Simulation summary

Crystal  Space group  Method  Calculated band gap [eV]
In5Gd3O12  P-3m1, #164  HSE  2.46
OsScO4  I4_1md, #109  HSE  1.65
Zr3Sc7S12  P-3, #147  r²SCAN+rVV10  0.00
Ti2SiN4  Pmma, #51  r²SCAN+rVV10  0.00
Bi3ScMo2O12  C2/c  HSE  4.17
Be2AlO2N  R3m  HSE  6.87
RuReO4  P21  r²SCAN  0.00
CeTaN3  Pnma  B3LYP  1.55